Simulation summary

tetragonal Co2MnTi (P4/mmm) by PBEsol+DMFT → largest long-lived d-shell local moment in the paramagnetic state 3.421 Bohr magnetons, largest unscreened (instantaneous) d-shell local moment 3.603 Bohr magnetons
monoclinic GaIn2O6Sc (Cm) by r²SCAN → a-axis length 11.57 Å, b-axis lattice constant 3.196 Å, cell parameter along the c axis 6.875 Å
Sn2Se3 (R-3m), sheet, 3 layers by PBEsol+D3(BJ) → density of states N(E) averaged over approximately EF ± 0.2 eV 0.397 states/eV per atom
monoclinic Al2O7Si2 (P21/c), (010) facet, 14.0 Å thick by HSE → surface energy per unit area 1.13 J m-2
monoclinic B4Nb3V (Pc) by PET-OMat-S (machine-learned potential) → isotropic aggregate VS 5.233 km/s, Debye temperature from elastic constants 773.1 K
tetragonal AlPb2Zr5 (I4/mcm), (101) facet, 9.9 Å thick by GGA-PBEsol → surface energy per unit area 1.68 J m-2
tetragonal Pt4V (I4/m), (110) facet, 4.3 Å thick by AM05 → computed energy band gap 0.00 eV
cubic CdF6Zr (Fm-3m), (001) facet, 4.2 Å thick by GGA-PBEsol → surface energy per unit area 0.33 J m-2
trigonal Al2Au3NiZr2 (P3m1), Al_Ni^0, 32 atoms per supercell, pure elements as reference by HSE (remark: doubtful: it includes the strain energy of another functional's geometry) → defect formation enthalpy ΔHf 0.83 eV
cubic Ag3AsSe4 (P-43m), Ag_As^0, 32-site supercell by HSE → density of states N(E) averaged over approximately EF ± 0.4 eV 0.439 states/eV per atom
hexagonal Cu3La2Si (P63/mmc), Vac_Cu^0, 36-site supercell by r²SCAN → density of states N(E) averaged over approximately EF ± 0.4 eV 0.418 states/eV per atom
trigonal NOTi6 (P-31c), (10-10) facet, 8.9 Å thick by GGA-PBEsol → E_vac − EF 3.23 eV
monoclinic Pb4Se4SnTe (Cm), (010) facet, 4.3 Å thick by HSE → average distance from each atom to its closest neighbor 2.822 Å, extent of the slab's atomic coordinates along the surface normal 2.231 Å, minimum distance between any two atoms 2.726 Å
gamma-Ba4O9Ta2 (P63/m), Ge_O (5-fold site), on 1 of 18 sublattice sites by HSE → computed width of the largest electronic gap close to EF 2.519 eV, computed gap between the highest occupied and lowest unoccupied levels 1.466 eV
hexagonal Co3GaGe2 (P6/mmm), Vac_Ge^0, 36-site supercell by DFT-LDA → density of states N(E) averaged over approximately EF ± 0.4 eV 0.980 states/eV per atom, spin polarization near EF -32.44 %, maximum local spin moment 0.827 Bohr magnetons
cubic InPd (P213), (001) facet, 7.8 Å thick by TM → E_vac − EF 4.38 eV
monoclinic ordered CdSiAs0.5P1.5 (C2) by PET-OMAD-S (machine-learned potential) → V/N 21.6 Å3/atom
rhombohedral Ba3La4O9 (R3), Sc_La (site 4 of 4), on 1 of 8 sublattice sites by MACE-MPA-0 (machine-learned potential) → ΔE_sub -0.58 eV
InNTi2 MAX phase, Pd_In, on 1 of 8 sublattice sites by MACE-MPA-0 (machine-learned potential) → ΔE_sub -0.77 eV
tetragonal CoNi2Pt (I4/mmm), (100) facet, 9.0 Å thick by optB86b-vdW → magnetization M 0.91 Bohr magnetons per atom
rhombohedral Hf2Mg3 (R-3m), (11-20) facet, 7.9 Å thick by r²SCAN (remark: doubtful) → density of states N(E) averaged over approximately EF ± 0.2 eV 0.839 states/eV per atom
trigonal IrPd2Te6 (P-31m) by r²SCAN → ΔHf -0.35 eV/atom
trigonal Al3CuTi2 (P3m1), Al_Ti^0 (next to 3 Al, 3 Cu and 6 Ti), 24-site supercell by HSE → density of states N(E) averaged over approximately EF ± 0.4 eV 0.459 states/eV per atom
monoclinic Ag5LaZn7 (C2), (100) facet, 4.6 Å thick by HSE (remark: doubtful: it includes the strain energy of another functional's geometry) → surface energy per unit area 1.02 J m-2
TiSnPt2Se8 (C2/m), neutral Sn interstitial, 24-atom cell by r2SCAN+rVV10 → maximum host-atom displacement 2.358 Å
CaO3Ru, (001) surface slab, around 8 angstroms thick, outermost oxygen swapped out for sulfur by optPBE-vdW → magnetization M 0.08 Bohr magnetons per atom
NbS3-I by rev-vdW-DF2 → ΔHf -0.97 eV/atom
orthorhombic perovskite InLaO3, Y_In, on 1 of 8 sublattice sites by PET-MAD-S 1.6 (machine-learned potential) → ΔE_sub -4.81 eV
trigonal Cd3Hg2MgTe6 (P3m1), In_Cd (site 1 of 3), on 1 of 9 sublattice sites by PET-OMat-S (machine-learned potential) → ΔE_sub 0.41 eV
FeAl6Si2 (P-62m), Ga substituting for Si, 1 in 6 by GGA-PBEsol → density of states N(E) averaged over approximately EF ± 0.4 eV 0.382 states/eV per atom
Ba2AuSb (Fm-3m) by GGA-PBEsol → bulk modulus K 37 GPa
CsVO3 (Pbcm), (010) surface, 12.1 Å film by HSE → ionization energy 7.00 eV